DFT results

Within rev-vdW-DF2, AlH2(CH3) adsorbed on Al/Ir-terminated IrAl(110) (remark: this method missed its lab check; a bond is so stretched that an adsorbate may be little more than its pieces) is found to have an adsorption energy ΔE_ads (exothermic negative) of -3.82 eV and a formation energy, ΔE_form, using solid Al, CH4 gas and H2 gas as references of -2.24 eV.
NMe3 adsorbed on bare RuAl(110) (coverage 1.00 per nm², intact) was studied in vdW-DF2 (remark: the same calculation in r2SCAN+rVV10 missed its lab check), where its adsorbate binding energy Eb (more negative = stronger binding) equals -0.80 eV.
Within optB88-vdW//rev-vdW-DF2, the Si-terminated C49-TiSi2(021) slab (cell edges a < c < b) with adsorbed SiH3Br (remark: the same calculation in rev-vdW-DF2 missed its lab check; some starts fell apart, so it may be short-lived) is found to have an adsorption energy ΔE_ads (exothermic negative) of -0.34 eV and a formation energy referenced to gas-phase SiH4, HBr and H2 of -1.10 eV.
Within rev-vdW-DF2//r2SCAN+rVV10, H2 on hydroxylated α-Al2O3(0001) with 15.3 bridging OH per nm² (coverage 0.73 × 10¹⁴ cm⁻², molecular state) (remark: not checked against measurements) is found to have an adsorbate binding energy Eb (more negative = stronger binding) of -0.08 eV.
Within r2SCAN+rVV10, SiMe3(NMe2) adsorbed on hydroxylated monoclinic HfO2(001), with 7.6 bridging OH per nm² (coverage 0.95 × 10¹⁴ cm⁻², molecular state) (remark: not checked against measurements) is found to have an adsorbate binding energy Eb (more negative = stronger binding) of -0.98 eV.
clean p(2×2) Ge(100) with tilted (buckled) surface dimers and adsorbed C2H6 (coverage 0.78 × 10¹⁴ cm⁻², molecular state) was studied in HSE06-D3//r2SCAN+rVV10 (remark: the same calculation in r2SCAN+rVV10 missed its lab check), where its adsorbate binding energy Eb (more negative = stronger binding) equals -0.35 eV.
CO* on Ni/Si-terminated NiSi(111) was studied in r2SCAN+rVV10//rev-vdW-DF2 (remark: the same calculation in rev-vdW-DF2 missed its lab check), where its adsorption energy ΔE_ads (exothermic negative) equals -1.08 eV and its formation energy referenced to gas-phase CH4, H2O and H2 equals 2.00 eV.
CoCl2* on Co/Si-terminated CoSi(100) was studied in RPBE//rev-vdW-DF2 (remark: the same calculation in rev-vdW-DF2 missed its lab check), where its adsorption energy ΔE_ads (exothermic negative) equals -2.61 eV and its formation energy, ΔE_form, using solid Co, HCl gas and H2 gas as references equals -1.68 eV.
benzene adsorbed on hydroxylated anatase TiO2(001), with 4.7 terminal OH per nm² (coverage 0.78 × 10¹⁴ cm⁻², molecular state) was studied in r2SCAN+rVV10 (remark: not checked against measurements; the real surface's reconstruction is left out), where its adsorbate binding energy Eb (more negative = stronger binding) equals -0.56 eV.
Within rev-vdW-DF2//r2SCAN+rVV10, CH4 adsorbed on the hydroxylated monoclinic ZrO2 (-111) surface (4.5 bridging OH/nm²) (coverage 0.75 × 10¹⁴ cm⁻², molecular state) (remark: not checked against measurements) is found to have an adsorbate binding energy Eb (more negative = stronger binding) of -0.21 eV.
CH4 adsorbed on Ir(111) with an I precoverage of 5.8 nm⁻² (surface cell area 1.03 nm²) was studied in r2SCAN+rVV10//rev-vdW-DF2 (remark: the same calculation in rev-vdW-DF2 missed its lab check on clean surfaces), where its adsorption energy ΔE_ads (exothermic negative) equals -0.28 eV and its adsorption energy relative to that on the clean surface (positive = destabilized) equals -0.10 eV.
Within optB88-vdW//rev-vdW-DF2, SiH3Cl on the Si-terminated PtSi(011) surface (axes b < a < c) (remark: the same calculation in rev-vdW-DF2 missed its lab check) is found to have an adsorption energy ΔE_ads (exothermic negative) of -0.40 eV and a formation energy referenced to gas-phase SiH4, HCl and H2 of -1.18 eV.
the SiH3OC(CH3)(CHC(CH3)(O)) adsorbate on Cu(111) was studied in optB88-vdW//rev-vdW-DF2 (remark: the same calculation in rev-vdW-DF2 missed its lab check; a lower, chelated state may have been missed; some starts fell apart, so it may be short-lived), where its adsorption energy ΔE_ads (exothermic negative) equals -0.70 eV and its energy of formation from CH4(g), H2O(g), SiH4(g) and H2(g) equals 4.29 eV.
Within r2SCAN+rVV10//rev-vdW-DF2, SiF2I2 on MnP-type RhSi(011), Si-terminated, in the b < a < c axis setting (remark: the same calculation in rev-vdW-DF2 missed its lab check) is found to have an adsorption energy ΔE_ads (exothermic negative) of -0.73 eV and an energy of formation from HF(g), SiH4(g), HI(g) and H2(g) of -4.72 eV.
Within ωB97M-V//r2SCAN+rVV10, SiPh(OMe)3 adsorbed on amorphous Si2N2O with 1.7 NH2, 3.4 OH and 3.4 NH per nm² (coverage 0.85 × 10¹⁴ cm⁻², molecular state) (remark: not checked against measurements; one small patch, and a learned potential made the glass; the surface is metastable, as it has a lower form) is found to have an adsorbate binding energy Eb (more negative = stronger binding) of -1.11 eV.
Within r2SCAN+rVV10//rev-vdW-DF2, AlClI2 adsorbed on Al-terminated Al3Ti(110) (remark: the same calculation in rev-vdW-DF2 missed its lab check; some starts fell apart, so it may be short-lived) is found to have an adsorption energy ΔE_ads (exothermic negative) of -2.38 eV and an E_form using solid Al and HCl, HI and H2 gases as references of -5.31 eV.
Within optB88-vdW//rev-vdW-DF2, Zn(C2H5)(dmap) adsorbed on Ni(111) (dmap: 1-dimethylamino-2-propoxide) (remark: the same calculation in rev-vdW-DF2 missed its lab check) is found to have an adsorption energy ΔE_ads (exothermic negative) of -2.45 eV and a formation energy E_f with respect to solid zinc and gaseous CH4, H2O, NH3 and H2 of 3.82 eV.
Within r2SCAN+rVV10, OH adsorbed on W(110)-(2×1)-O with 0.5 ML O in threefold hollows (coverage 0.88 × 10¹⁴ cm⁻², molecular state) (remark: not checked against measurements) is found to have an adsorbate binding energy Eb (more negative = stronger binding) of -4.27 eV.
H2O on hydroxyl-covered wurtzite ZnO(0001), bridging OH density 5.6 nm⁻² (coverage 0.92 × 10¹⁴ cm⁻², molecular state) was studied in r2SCAN+rVV10 (remark: not checked against measurements; the slab has an unscreened polarization field; a bond of the surface opens), where its adsorbate binding energy Eb (more negative = stronger binding) equals -1.16 eV.
Within rev-vdW-DF2, adsorbed CH3 on NiAl(110) (mixed Al/Ni termination, CH precoverage 6.4 nm⁻²) (surface cell area 0.94 nm²) (remark: this method missed its lab check on clean surfaces; the layer rearranges into a lower form than its reference) is found to have an adsorption energy ΔE_ads (exothermic negative) of -1.71 eV and an adsorption energy relative to that on the clean surface (positive = destabilized) of -0.03 eV.
Within RPBE-D3//r2SCAN+rVV10, B2H6 on the α-cristobalite SiO2(101) facet with 4.9 Si–CH3 moieties per nm² (coverage 0.61 × 10¹⁴ cm⁻², molecular state) (remark: not checked against measurements) is found to have an adsorbate binding energy Eb (more negative = stronger binding) of -0.26 eV.
BF3/Si(100)-(2×1) with OH and H on opposite ends of each dimer and every OH on the same side of the row (coverage 0.85 × 10¹⁴ cm⁻², molecular state) was studied in RPBE-D3//r2SCAN+rVV10 (remark: not checked against measurements), where its adsorbate binding energy Eb (more negative = stronger binding) equals -0.59 eV.
MoO2 adsorbed on Si-terminated tetragonal MoSi2(112) precovered with 16.9 Si per nm² (1.24 nm² cell) was studied in optB88-vdW//rev-vdW-DF2 (remark: the same calculation in rev-vdW-DF2 missed its lab check on clean surfaces; the surface itself rearranges; the layer rearranges into a lower form than its reference; the layer has a lower arrangement that the search missed), where its adsorption energy ΔE_ads (exothermic negative) equals -6.18 eV and its adsorption energy relative to that on the clean surface (positive = destabilized) equals -0.21 eV.
Within rev-vdW-DF2//r2SCAN+rVV10, clean amorphous InGaZnO4 with adsorbed MoF6 (coverage 0.86 × 10¹⁴ cm⁻², molecular state) (remark: not checked against measurements; partly dissociated, with a bond stretched by over 18%; one small patch, and a learned potential made the glass; a bond of the surface opens) is found to have an adsorbate binding energy Eb (more negative = stronger binding) of -2.04 eV.
(benzene)(1,3-cyclohexadiene)ruthenium adsorbed on amorphous Si3N4 with 4.3 NH2 and 4.3 NH per nm² (coverage 0.86 × 10¹⁴ cm⁻², molecular state) was studied in RPBE-D3//r2SCAN+rVV10 (remark: not checked against measurements; one small patch, and a learned potential made the glass; the surface is metastable, as it has a lower form), where its adsorbate binding energy Eb (more negative = stronger binding) equals -0.92 eV.
Within ωB97M-V//r2SCAN+rVV10, HF adsorbed on fluorinated bixbyite In2O3(111), with 10.1 F per nm² (coverage 0.56 per nm², intact) (remark: not checked against measurements; one of several forms of this termination) is found to have an adsorbate binding energy Eb (more negative = stronger binding) of -1.12 eV.
Within optB88-vdW//rev-vdW-DF2, CH3C(CH2)CH3 adsorbed on Ru/Si-terminated CsCl-type RuSi(110) (remark: the same calculation in rev-vdW-DF2 missed its lab check) is found to have an adsorption energy ΔE_ads (exothermic negative) of -0.82 eV and a ΔEf [CH4(g)/H2(g) reference] of 2.45 eV.
CH3CH(CH3)CH3 on Al-terminated Al3Ta(110) was studied in rev-vdW-DF2 (remark: this method missed its lab check), where its adsorption energy ΔE_ads (exothermic negative) equals -0.36 eV and its ΔEf [CH4(g)/H2(g) reference] equals 1.54 eV.
Within RPBE-D3//r2SCAN+rVV10, HF on clean diamond(100) with an (2×1) reconstruction of unbuckled dimers (coverage 0.99 × 10¹⁴ cm⁻², molecular state) (remark: the same calculation in r2SCAN+rVV10 missed its lab check) is found to have an adsorbate binding energy Eb (more negative = stronger binding) of -0.15 eV.
Ru(dmbd)(CO)3 adsorbed on Ru(0001) precovered with 10.1 H per nm² (1.59 nm² cell, dmbd: 2,3-dimethylbutadiene) was studied in optB88-vdW//rev-vdW-DF2 (remark: the same calculation in rev-vdW-DF2 missed its lab check on clean surfaces; the search may have missed a lower arrangement of the layer), where its adsorption energy ΔE_ads (exothermic negative) equals -3.04 eV.
SiMe3(NMe2) adsorbed on hydroxylated hexagonal La2O3(0001), with 10.0 OH per nm² (coverage 0.83 per nm², intact) was studied in RPBE-D3//r2SCAN+rVV10 (remark: not checked against measurements; one of several forms of this termination; the surface is metastable, as it has a lower form), where its adsorbate binding energy Eb (more negative = stronger binding) equals -0.87 eV.
Within rev-vdW-DF2//r2SCAN+rVV10, HCl on the AlN(0001) surface with 3/4 ML NH2 and 1/4 ML NH3 on the top Al atoms (coverage 1.00 × 10¹⁴ cm⁻², molecular state) (remark: not checked against measurements; the slab has an unscreened polarization field; at best metastable, as a reacted form is lower in r2SCAN+rVV10) is found to have an adsorbate binding energy Eb (more negative = stronger binding) of -0.14 eV.